| Compound | Space group | Functional | Result |
|---|---|---|---|
| monoclinic NbPd<sub>2</sub>Se<sub>3</sub> | No. 11 | r2SCAN+rVV10 | imaginary dielectric function ε<sub>2</sub> (interband only) at 0.5 eV 25; imaginary dielectric function ε<sub>2</sub> (interband only) at 0.75 eV 13; imaginary dielectric function ε<sub>2</sub> (interband only) at 1 eV 8.8; imaginary dielectric function ε<sub>2</sub> (interband only) at 1.25 eV 9.7; imaginary dielectric function ε<sub>2</sub> (interband only) at 1.5 eV 11; imaginary dielectric function ε<sub>2</sub> (interband only) at 2 eV 11 |
| cubic VMoZn<sub>4</sub> | No. 216 | r²SCAN | imaginary dielectric function ε<sub>2</sub> (interband only) at 3 eV 22; imaginary dielectric function ε<sub>2</sub> (interband only) at 5 eV 9.2 |
| monoclinic Mg<sub>2</sub>Pd<sub>3</sub>As<sub>2</sub> | No. 12 | r²SCAN | imaginary dielectric function ε<sub>2</sub> (interband only) at 3 eV 11; imaginary dielectric function ε<sub>2</sub> (interband only) at 5 eV 6.7 |
| Y3Cu2Si3 | Cmcm | r²SCAN | imaginary dielectric function ε<sub>2</sub> (interband only) at 0.5 eV 39; imaginary dielectric function ε<sub>2</sub> (interband only) at 0.75 eV 33; imaginary dielectric function ε<sub>2</sub> (interband only) at 1 eV 25; imaginary dielectric function ε<sub>2</sub> (interband only) at 1.25 eV 21; imaginary dielectric function ε<sub>2</sub> (interband only) at 1.5 eV 19; imaginary dielectric function ε<sub>2</sub> (interband only) at 2 eV 16 |
| monoclinic Sc<sub>3</sub>Ag<sub>2</sub>Al<sub>4</sub> | No. 12 | r²SCAN | imaginary dielectric function ε<sub>2</sub> (interband only) at 0.5 eV 68; imaginary dielectric function ε<sub>2</sub> (interband only) at 0.75 eV 54; imaginary dielectric function ε<sub>2</sub> (interband only) at 1 eV 33; imaginary dielectric function ε<sub>2</sub> (interband only) at 1.25 eV 27; imaginary dielectric function ε<sub>2</sub> (interband only) at 1.5 eV 19; imaginary dielectric function ε<sub>2</sub> (interband only) at 2 eV 13 |
| LaIrSiH | P4/nmm | r²SCAN | imaginary dielectric function ε<sub>2</sub> (interband only) at 0.5 eV 23; imaginary dielectric function ε<sub>2</sub> (interband only) at 0.75 eV 5.1; imaginary dielectric function ε<sub>2</sub> (interband only) at 1 eV 6.2; imaginary dielectric function ε<sub>2</sub> (interband only) at 1.25 eV 8.7; imaginary dielectric function ε<sub>2</sub> (interband only) at 1.5 eV 12; imaginary dielectric function ε<sub>2</sub> (interband only) at 2 eV 13 |
| BaAg2 | P6/mmm | r²SCAN | imaginary dielectric function ε<sub>2</sub> (interband only) at 3 eV 4.8; imaginary dielectric function ε<sub>2</sub> (interband only) at 5 eV 3.2 |
| orthorhombic Hf<sub>4</sub>Ti<sub>3</sub>Nb | No. 25 | r²SCAN | imaginary dielectric function ε<sub>2</sub> (interband only) at 0.5 eV 60; imaginary dielectric function ε<sub>2</sub> (interband only) at 0.75 eV 47; imaginary dielectric function ε<sub>2</sub> (interband only) at 1 eV 41; imaginary dielectric function ε<sub>2</sub> (interband only) at 1.25 eV 40; imaginary dielectric function ε<sub>2</sub> (interband only) at 1.5 eV 37; imaginary dielectric function ε<sub>2</sub> (interband only) at 2 eV 29 |
| tetragonal Ba<sub>2</sub>CaAg<sub>3</sub>Bi<sub>4</sub> | No. 115 | r2SCAN+rVV10 | imaginary dielectric function ε<sub>2</sub> (interband only) at 3 eV 13; imaginary dielectric function ε<sub>2</sub> (interband only) at 5 eV 5.8 |
| orthorhombic BaSrPdSi<sub>3</sub> | No. 69 | r²SCAN | imaginary dielectric function ε<sub>2</sub> (interband only) at 3 eV 13; imaginary dielectric function ε<sub>2</sub> (interband only) at 5 eV 5.9 |
| trigonal Ca<sub>3</sub>LaPt<sub>8</sub> | No. 156 | r²SCAN | imaginary dielectric function ε<sub>2</sub> (interband only) at 0.5 eV 45; imaginary dielectric function ε<sub>2</sub> (interband only) at 0.75 eV 49; imaginary dielectric function ε<sub>2</sub> (interband only) at 1 eV 42; imaginary dielectric function ε<sub>2</sub> (interband only) at 1.25 eV 36; imaginary dielectric function ε<sub>2</sub> (interband only) at 1.5 eV 28; imaginary dielectric function ε<sub>2</sub> (interband only) at 2 eV 18 |
| Fe2MnSn | I4mm | r²SCAN | imaginary dielectric function ε<sub>2</sub> (interband only) at 0.5 eV 73; imaginary dielectric function ε<sub>2</sub> (interband only) at 0.75 eV 47; imaginary dielectric function ε<sub>2</sub> (interband only) at 1 eV 39; imaginary dielectric function ε<sub>2</sub> (interband only) at 1.25 eV 26; imaginary dielectric function ε<sub>2</sub> (interband only) at 1.5 eV 23; imaginary dielectric function ε<sub>2</sub> (interband only) at 2 eV 23 |
| hexagonal Th<sub>7</sub>Co<sub>3</sub> | No. 186 | r²SCAN | imaginary dielectric function ε<sub>2</sub> (interband only) at 0.5 eV 176; imaginary dielectric function ε<sub>2</sub> (interband only) at 0.75 eV 112; imaginary dielectric function ε<sub>2</sub> (interband only) at 1 eV 77; imaginary dielectric function ε<sub>2</sub> (interband only) at 1.25 eV 58; imaginary dielectric function ε<sub>2</sub> (interband only) at 1.5 eV 46; imaginary dielectric function ε<sub>2</sub> (interband only) at 2 eV 28 |
| tetragonal Pt<sub>8</sub>Al | No. 139 | r²SCAN | imaginary dielectric function ε<sub>2</sub> (interband only) at 3 eV 12; imaginary dielectric function ε<sub>2</sub> (interband only) at 5 eV 5.4 |
| Nb2Co3Rh3 | Pmmm | r²SCAN | imaginary dielectric function ε<sub>2</sub> (interband only) at 3 eV 32; imaginary dielectric function ε<sub>2</sub> (interband only) at 5 eV 8.6 |
| rhombohedral La<sub>2</sub>Zn<sub>15</sub>In<sub>2</sub> | No. 166 | r²SCAN | imaginary dielectric function ε<sub>2</sub> (interband only) at 3 eV 16; imaginary dielectric function ε<sub>2</sub> (interband only) at 5 eV 5.1 |
| monoclinic NiPt<sub>3</sub>B<sub>2</sub> | No. 12 | r²SCAN | imaginary dielectric function ε<sub>2</sub> (interband only) at 0.5 eV 54; imaginary dielectric function ε<sub>2</sub> (interband only) at 0.75 eV 26; imaginary dielectric function ε<sub>2</sub> (interband only) at 1 eV 23; imaginary dielectric function ε<sub>2</sub> (interband only) at 1.25 eV 24; imaginary dielectric function ε<sub>2</sub> (interband only) at 1.5 eV 23; imaginary dielectric function ε<sub>2</sub> (interband only) at 2 eV 16 |
| hexagonal Lu<sub>2</sub>In | No. 194 | r²SCAN | imaginary dielectric function ε<sub>2</sub> (interband only) at 3 eV 9.7; imaginary dielectric function ε<sub>2</sub> (interband only) at 5 eV 7.4 |
| La2NiRh3As4 | P-4m2 | r²SCAN | imaginary dielectric function ε<sub>2</sub> (interband only) at 0.5 eV 77; imaginary dielectric function ε<sub>2</sub> (interband only) at 0.75 eV 37; imaginary dielectric function ε<sub>2</sub> (interband only) at 1 eV 26; imaginary dielectric function ε<sub>2</sub> (interband only) at 1.25 eV 25; imaginary dielectric function ε<sub>2</sub> (interband only) at 1.5 eV 16; imaginary dielectric function ε<sub>2</sub> (interband only) at 2 eV 11 |
| monoclinic Ba<sub>3</sub>Cu<sub>2</sub>Ge<sub>4</sub> | No. 12 | r²SCAN | imaginary dielectric function ε<sub>2</sub> (interband only) at 3 eV 11; imaginary dielectric function ε<sub>2</sub> (interband only) at 5 eV 7.2 |
| L12 Cu3Ag | Pm-3m | r²SCAN | imaginary dielectric function ε<sub>2</sub> (interband only) at 0.5 eV 19; imaginary dielectric function ε<sub>2</sub> (interband only) at 0.75 eV 5.2; imaginary dielectric function ε<sub>2</sub> (interband only) at 1 eV 1.9; imaginary dielectric function ε<sub>2</sub> (interband only) at 1.25 eV 0.81; imaginary dielectric function ε<sub>2</sub> (interband only) at 1.5 eV 0.41; imaginary dielectric function ε<sub>2</sub> (interband only) at 2 eV 5.4 |
| TiW | P4/nmm | r²SCAN | imaginary dielectric function ε<sub>2</sub> (interband only) at 0.5 eV 40; imaginary dielectric function ε<sub>2</sub> (interband only) at 0.75 eV 39; imaginary dielectric function ε<sub>2</sub> (interband only) at 1 eV 41; imaginary dielectric function ε<sub>2</sub> (interband only) at 1.25 eV 29; imaginary dielectric function ε<sub>2</sub> (interband only) at 1.5 eV 28; imaginary dielectric function ε<sub>2</sub> (interband only) at 2 eV 25 |
| Zr4Ru3Zn | Pmmm | r²SCAN | imaginary dielectric function ε<sub>2</sub> (interband only) at 0.5 eV 24; imaginary dielectric function ε<sub>2</sub> (interband only) at 0.75 eV 30; imaginary dielectric function ε<sub>2</sub> (interband only) at 1 eV 32; imaginary dielectric function ε<sub>2</sub> (interband only) at 1.25 eV 37; imaginary dielectric function ε<sub>2</sub> (interband only) at 1.5 eV 37; imaginary dielectric function ε<sub>2</sub> (interband only) at 2 eV 25 |
| rhombohedral Ir<sub>2</sub>Ge<sub>3</sub> | No. 167 | r²SCAN | imaginary dielectric function ε<sub>2</sub> (interband only) at 0.5 eV 40; imaginary dielectric function ε<sub>2</sub> (interband only) at 0.75 eV 22; imaginary dielectric function ε<sub>2</sub> (interband only) at 1 eV 15; imaginary dielectric function ε<sub>2</sub> (interband only) at 1.25 eV 12; imaginary dielectric function ε<sub>2</sub> (interband only) at 1.5 eV 13; imaginary dielectric function ε<sub>2</sub> (interband only) at 2 eV 17 |
| tetragonal Hf<sub>6</sub>InSn | No. 123 | r²SCAN | imaginary dielectric function ε<sub>2</sub> (interband only) at 0.5 eV 73; imaginary dielectric function ε<sub>2</sub> (interband only) at 0.75 eV 51; imaginary dielectric function ε<sub>2</sub> (interband only) at 1 eV 51; imaginary dielectric function ε<sub>2</sub> (interband only) at 1.25 eV 42; imaginary dielectric function ε<sub>2</sub> (interband only) at 1.5 eV 33; imaginary dielectric function ε<sub>2</sub> (interband only) at 2 eV 17 |
| Ba2YCr3O8 | P4/mmm | r2SCAN+U | imaginary dielectric function ε<sub>2</sub> (interband only) at 3 eV 2.4; imaginary dielectric function ε<sub>2</sub> (interband only) at 5 eV 3.1 |
| NiSn4 | Fddd | r²SCAN | imaginary dielectric function ε<sub>2</sub> (interband only) at 0.5 eV 77; imaginary dielectric function ε<sub>2</sub> (interband only) at 0.75 eV 54; imaginary dielectric function ε<sub>2</sub> (interband only) at 1 eV 42; imaginary dielectric function ε<sub>2</sub> (interband only) at 1.25 eV 39; imaginary dielectric function ε<sub>2</sub> (interband only) at 1.5 eV 43; imaginary dielectric function ε<sub>2</sub> (interband only) at 2 eV 34 |
| cubic ScRhPdSb | No. 216 | r²SCAN | imaginary dielectric function ε<sub>2</sub> (interband only) at 3 eV 11; imaginary dielectric function ε<sub>2</sub> (interband only) at 5 eV 9.3 |
| Y6IrCu5 | Cmmm | r²SCAN | imaginary dielectric function ε<sub>2</sub> (interband only) at 0.5 eV 76; imaginary dielectric function ε<sub>2</sub> (interband only) at 0.75 eV 37; imaginary dielectric function ε<sub>2</sub> (interband only) at 1 eV 22; imaginary dielectric function ε<sub>2</sub> (interband only) at 1.25 eV 14; imaginary dielectric function ε<sub>2</sub> (interband only) at 1.5 eV 9.1; imaginary dielectric function ε<sub>2</sub> (interband only) at 2 eV 7.9 |
| hexagonal Zr<sub>4</sub>AuGaC<sub>2</sub> | No. 187 | r²SCAN | imaginary dielectric function ε<sub>2</sub> (interband only) at 3 eV 15; imaginary dielectric function ε<sub>2</sub> (interband only) at 5 eV 9.3 |
| GeIrTe4 | C2/m | r2SCAN+rVV10 | imaginary dielectric function ε<sub>2</sub> (interband only) at 0.5 eV 30; imaginary dielectric function ε<sub>2</sub> (interband only) at 0.75 eV 26; imaginary dielectric function ε<sub>2</sub> (interband only) at 1 eV 28; imaginary dielectric function ε<sub>2</sub> (interband only) at 1.25 eV 29; imaginary dielectric function ε<sub>2</sub> (interband only) at 1.5 eV 29; imaginary dielectric function ε<sub>2</sub> (interband only) at 2 eV 23 |
| orthorhombic Bi<sub>2</sub>ZrF<sub>11</sub> | No. 72 | r²SCAN | imaginary dielectric function ε<sub>2</sub> (interband only) at 3 eV 0.27; imaginary dielectric function ε<sub>2</sub> (interband only) at 5 eV 0.91 |